First-principles data

Compound	Space group	System	Theory	Remark	Result
NbHfZrN₃	#156	-2.25% isotropic strain within the (0001) plane	HSE03	-	computed band gap 0.00 eV
LiF₃	#166	-	HSE06 hybrid DFT	-	computed band gap 4.71 eV
MnRuNiAl	F-43m	-	HSE06 hybrid DFT	-	volume 13.0 Å³/atom
B2 ruthenium aluminide	#221	+1.5% isotropic strain within the (110) plane	HSE06 hybrid DFT	-	density of states within about 0.2 eV of the Fermi level 0.636 states/eV per atom; mean Fermi velocity 6.624 10⁵ m/s; energy relative to the unstrained cell 7.692 meV/atom; mean in-plane stress, positive in tension 6.012 GPa
KRbCs₂I₄	#65	-	HSE06 hybrid DFT	doubtful	hole mass (harmonic mean over directions) 1.204 m_e
InTiSeS	#160	-	DFT-LDA	-	computed band gap 0.00 eV
SrGeP2O8	C2/m	+0.5% uniaxial strain along [010]	RS-DDH	-	computed band gap 8.19 eV
Sr2PdPtBi2	Pc	-	HSE06 hybrid DFT	-	density of states within about 0.4 eV of the Fermi level 0.351 states/eV per atom; shear modulus (Hill average) 20.70 GPa; Young's modulus (Hill average) 55.46 GPa; Poisson's ratio (Hill average) 0.340; longitudinal speed of sound in a polycrystal 3.142 km/s; transverse speed of sound in a polycrystal 1.548 km/s
GaCuPdCa	#160	-	r2SCAN meta-GGA	-	volume 19.8 Å³/atom
FrBrCl	C2/m	at 1 GPa	AK13	-	computed band gap 2.68 eV
LaSb₂O₄Br	#123	-	HSE06 hybrid DFT	-	density 6.328 g/cm³; mean distance to the nearest neighbour 2.370 Å; lattice constant a 3.864 Å; lattice constant c 9.252 Å; mean distance from the Sb site to its 4 nearest neighbours 2.175 Å
γ-CuTi	#129	+1.5% isotropic strain within the (110) plane	HSE06 hybrid DFT	-	density of states within about 0.2 eV of the Fermi level 0.462 states/eV per atom; mean Fermi velocity 4.698 10⁵ m/s; energy relative to the unstrained cell 5.616 meV/atom; mean in-plane stress, positive in tension 4.069 GPa
Al₃GaN₃As	#156	-	HSE12s	-	volume 13.0 Å³/atom
Sc₂H₂ClBr₃	#156	-	r²SCAN+D3(BJ)	-	formation energy -1.73 eV/atom
CdBe4S4Se	I-4m2	-	GGA-PBEsol	-	lowest optical phonon at the zone centre (negative if imaginary) 62.37 cm⁻¹; mean electronic relative permittivity 5.810; long-wavelength refractive index (mean over directions) 2.410; birefringence (extraordinary less ordinary index) 0.056
SnInY₆C₂	#225	same cell size and shape as Y₆SnGeC₂	r²SCAN+SOC	-	density of states within about 0.2 eV of the Fermi level 0.287 states/eV per atom
ZnHfN2	P3m1	-	HSE06 hybrid DFT	-	computed smallest direct gap 3.682 eV
WPdPt	Cmcm	+3.6% biaxial strain in the (100) plane	PET-MAD-S 1.6 (machine-learned potential)	-	lowest optical phonon at the zone centre (negative if imaginary) 65.25 cm⁻¹
Pt₂OsV	#123	-	PET-OMat-S (machine-learned potential)	without LO-TO splitting	highest zone-center phonon frequency 200 cm-1
delafossite CuScO₂	#166	+1.5% biaxial (112̄0) strain at constant perpendicular cell length	HSE06 hybrid DFT	-	mean distance to the nearest neighbour 1.927 Å; shortest distance from O to its first shell of neighbours 1.858 Å; longest distance from O to its first shell of neighbours 1.858 Å
AuGeAs	R3m	-	PET-OMat-S (machine-learned potential)	-	formation energy -0.03 eV/atom
SnNbSc	#129	-	HSE06 hybrid DFT	-	computed band gap 0.00 eV
Mg3HgS4	P-43m	-1.5% uniaxial strain along [001]	HSE06 hybrid DFT	-	computed band gap 2.85 eV
BeNaAgSiSe4	I-4	-	SCAN+rVV10	-	volume 22.5 Å³/atom